Zr2SnPtS8 (space group C2/m), C2/m order with 67% unlike pairs / GFN1-xTB (tight binding) / mean atomic volume: 20 Å³/atom
TaWO5 (space group Amm2) / LDA / electronic DOS in a window of about ±0.2 eV centered on the Fermi energy: 0.446 states/eV per atom
chromic chloride, two-dimensional crystal, +3% biaxial strain in its plane / MS2 / E_vac − E_VBM: 7.4 eV
trigonal MgZn₃SeTe₃ (space group No. 156), at 3 GPa / HSE03 / computed E_g: 1.4 eV
tetragonal intermetallic Mn₆FeNi₇ (space group No. 123), -1.5% biaxial strain in the (001) plane / PBE / total magnetic moment per atom: 2.1 Bohr magnetons per atom
trigonal cobalt nickel telluride CoNiTe₂ (space group No. 164), +1% uniaxial strain along [0001] / SevenNet-l3i5 (machine-learned potential) / frequency of the lowest Γ-point optical mode (negative values denote imaginary frequencies): 13.02 cm⁻¹
orthorhombic MnTiO₂Br₂ (space group No. 25) / rev-vdW-DF2 / mean atomic volume: 19 Å³/atom
SnPb3C4 (space group P3m1) / PBEsol / formation enthalpy: 1.3 eV atom⁻¹
Co3Ni3Cd2N2 (space group Pmmm) / PBEsol / longest N bond length in the first coordination shell: 1.925 angstrom
monoclinic hafnium zirconium titanium oxide Hf₃Zr₃Ti₂O₁₆ (space group No. 5) / PBEsol (remark: doubtful: it includes the strain energy of another functional's geometry) / formation enthalpy: -3.5 eV atom⁻¹
rhombohedral intermetallic Ni₂AgAl₂ (space group No. 166) / PET-OMat-S (machine-learned potential) / bulk modulus B: 123 GPa
rhombohedral TiSiC₂ (space group No. 160), +1% uniaxial strain along [0001] / PBE / unit-cell parameter a: 3.185 angstrom / lattice parameter c: 16.27 angstrom / ρ: 3.483 g/cm3 / average nearest-neighbor distance: 1.946 angstrom / d_min(Si–first shell): 1.922 angstrom / longest Si bond length in the first coordination shell: 1.931 angstrom